{"formula": "In₂B₅N₇", "sg": "No. 8", "case": "substitutional cadmium on the indium site (site 2 of 2), with 16.7% cadmium", "xc": "DFT (PBEsol)", "calculated gap between filled and empty levels [eV]": 0.000}
{"formula": "Rb₂ReI₆", "sg": "No. 225", "case": "(111)-oriented surface, d_slab = 13.0 Å", "xc": "HSE06 hybrid DFT", "remark": "not the ground state", "calculated band gap [eV]": 2.20}
{"formula": "CoNiSn₄", "sg": "No. 166", "case": "(112̄0)-oriented surface, d_slab = 6.5 Å", "xc": "HSE06 hybrid DFT", "remark": "doubtful", "density of states within about 0.2 eV of the Fermi level [states/eV per atom]": 0.494}
{"formula": "Ti₂Ir₂Co₂GaAl", "sg": "No. 115", "case": "neutral cobalt antisite on the titanium site (site 2 of 2), 32 atoms per supercell, pure elements as reference", "xc": "r2SCAN meta-GGA", "remark": "doubtful: it includes the strain energy of another functional's geometry", "defect formation energy [eV]": 2.19}
{"formula": "CoPt2Cu", "sg": "R3m", "case": "(11-20) surface, 6.7 Å film", "xc": "DFT (PBEsol)", "density of states within about 0.2 eV of the Fermi level [states/eV per atom]": 1.003, "spin polarisation near the Fermi level [%]": -30.17, "largest spin moment on one atom [μB]": 2.012}
{"formula": "ZrNb₂N₃", "sg": "No. 155", "case": "neutral zirconium vacancy, 48-atom supercell", "xc": "r2SCAN meta-GGA", "mean outward shift of the defect site's first shell of neighbours [Å]": 0.045, "largest shift of a host atom [Å]": 0.079}
{"formula": "Ti2TaRu4Al", "sg": "R3m", "case": "neutral Ti-on-Al antisite, 32-atom cell", "xc": "GAM", "density of states within about 0.4 eV of the Fermi level [states/eV per atom]": 0.225}
{"formula": "LaIrCoSi₂", "sg": "No. 119", "xc": "HSE06 hybrid DFT", "density of states within about 0.4 eV of the Fermi level [states/eV per atom]": 0.275}
{"formula": "Sr₂Mg₄Sn₃Ge", "sg": "No. 21", "case": "substitutional antimony on the tin site (4-fold site), site fraction 1/9", "xc": "DFT (PBEsol)", "substitution energy [eV]": -0.30}
{"formula": "In₂PbF₄", "case": "neutral lead vacancy in a sheet, 28 atoms per supercell, pure elements as reference", "xc": "DFT-LDA", "remark": "doubtful: it includes the strain energy of another functional's geometry", "defect formation energy [eV]": 3.47}
{"formula": "NaGa5S9", "sg": "P1", "case": "close pair", "xc": "DFT-LDA", "remark": "doubtful: it includes the strain energy of another functional's geometry", "interaction energy of the pair (negative for attraction) [eV]": 0.488}
{"formula": "AuCu₂GaS₄", "sg": "No. 121", "case": "neutral sulfur interstitial, 32-atom supercell", "xc": "r2SCAN+SOC", "density of states within about 0.4 eV of the Fermi level [states/eV per atom]": 0.518}
{"formula": "BaSn2Ge2", "sg": "I4/mmm", "case": "Cs substituting for Ba, 1 in 5", "xc": "rev-vdW-DF2", "density of states within about 0.4 eV of the Fermi level [states/eV per atom]": 0.383}
{"formula": "Hf₂ZrSnSe₈", "sg": "No. 10", "case": "substitutional antimony on the selenium site (site 3 of 4), site fraction 1/16", "xc": "SevenNet-l3i5+D3(BJ) (machine-learned potential)", "substitution energy [eV]": 1.30}
{"formula": "ZrVCo₄", "sg": "No. 216", "case": "neutral cobalt antisite on the vanadium site, 24-atom supercell", "xc": "DFT (PBEsol)", "remark": "doubtful", "density of states within about 0.4 eV of the Fermi level [states/eV per atom]": 1.533, "spin polarisation near the Fermi level [%]": -38.40, "net spin moment of the cell [μB]": 10.71, "largest spin moment on one atom [μB]": 1.597}
{"formula": "In₁₈Ga₆SbSe₂₃", "sg": "No. 157", "xc": "r2SCAN+D3(BJ)", "remark": "doubtful", "largest spin moment on one atom [μB]": 0.034}
{"formula": "La₂RuAlO₆", "sg": "No. 148", "case": "(112̄0)-oriented surface, d_slab = 5.5 Å", "xc": "r2SCAN meta-GGA", "largest spin moment on one atom [μB]": 1.807}
{"formula": "Y₂SSe₂", "sg": "No. 71", "case": "neutral sulfur antisite on the selenium site, 35-atom supercell", "xc": "AM05", "calculated widest gap near the Fermi level [eV]": 1.060, "calculated gap between filled and empty levels [eV]": 1.060}
{"formula": "La₅RuSe₄", "sg": "No. 87", "case": "(110)-oriented surface, d_slab = 13.4 Å", "xc": "r2SCAN meta-GGA", "mean distance to the nearest neighbour [Å]": 2.845, "distance between the film's outermost nuclei [Å]": 12.17, "shortest distance between two atoms [Å]": 2.382}
{"formula": "Ta₂ZnBr₆", "sg": "No. 12", "xc": "HSE06+D3(BJ)", "remark": "doubtful: the average over energy may be far from the value at the Fermi level itself, and can even change the other way", "density of states within about 0.4 eV of the Fermi level [states/eV per atom]": 0.260}
{"formula": "NiBiTe", "sg": "P3m1", "case": "(11-20) surface, 4.0 Å film", "xc": "SG4", "remark": "doubtful: it includes the strain energy of another functional's geometry", "surface energy [J/m2]": 0.60}
{"formula": "Ni₄ZnO₅", "case": "thin film exposing the (001) face, approx. thickness: 7 Å, orientation: {110} (parent cubic basis), substitution: Mn for outermost Ni", "xc": "PBEsol+SOC", "work function [eV]": 3.85}
{"formula": "TiPt7", "sg": "I4/mmm", "xc": "MACE-MPA-0 (machine-learned potential)", "lowest optical phonon at the zone centre (negative if imaginary) [cm⁻¹]": 76.69}
{"formula": "Ca₂CdO₃", "sg": "No. 71", "xc": "DFT-LDA", "remark": "doubtful", "hole mass (harmonic mean over directions) [m_e]": 1.117}